Computed values

When MgOs2O6 in P42/mnm (couplings: orders-hse06, transition: Néel, kelvin: 300) is calculated with UppASD on a fit to orders in HSE06, the frequency of the highest magnons at 300 K is 51.3 THz and the Néel temperature that the spin dynamics takes is 1403 K.

When FeOsO₄ in P2₁2₁2, No. 18 (couplings: orders-hse06, transition: Néel, kelvin: 300) is calculated with UppASD on a fit to orders in HSE06, the frequency of the highest magnons at 300 K is 50.7 THz and the Néel temperature that the spin dynamics takes is 1198 K.